Formula	Symmetry	Method	abs. cross section per particle volume (small sphere in water, 400–700 nm) [μm²/μm³]	abs. cross section per particle volume (small sphere in water, 700–1350 nm) [μm²/μm³]
Ca1 Co2 Zn1	R3m	r²SCAN	16	6.6
Pd1 Y2 Zn1	P4/mmm	r²SCAN	27	6.3
Pd1 Ru3 Zr4	Pmmm	r²SCAN	13	5.6
Au1 Ga3 La2 Pt4	P-4m2	r²SCAN	20	5.9